## Ge2Si2Sn [C2/m, no. 12]
DFT-r2SCAN results
formation energy: 0.08 eV per atom

## F6GaIn2Na [Fm-3m, no. 225]
DFT (LDA) results
calculated widest gap near the Fermi level: 3.102 eV
calculated gap between filled and empty levels: 3.102 eV

## InAlS2Se [Cmc21]
PET-OMAD-S+D3(BJ) (machine-learned potential) results
remark: without LO-TO splitting
highest zone-center phonon: 480 cm⁻¹

## Cd4Hg3SeTe6 [P1], As substituting for Te (site 3 of 6), 1 in 12
DFT-PBEsol results
substitution energy: 1.18 eV

## Y2Rh2Au [P4/mbm], (101) surface, 10.1 Å film
DFT-r2SCAN results
work function: 3.24 eV

## Ga6Ni5 [C2/m, no. 12], neutral vacancy on the Ni sublattice (V_Ni) (site 2 of 3), in the nickel-rich limit, using a cell of 33 atoms
DFT-PBEsol results
remark: doubtful: it relaxed to a cell whose proportions differ from the given one's by over 8%
formation energy: 0.71 eV

## FeCoGa [I4mm], (100) surface, 4.3 Å film
MACE-MPA-0 (machine-learned potential) results
surface energy: 1.97 J/m²

## Al2Co3Ti(110) surface [P4/mmm, no. 123], film thickness 4.1 Å
DFT-PBEsol results
density of states within about 0.2 eV of the Fermi level: 1.148 states/eV per atom
spin polarisation near the Fermi level: -29.18 %
largest spin moment on one atom: 0.371 μB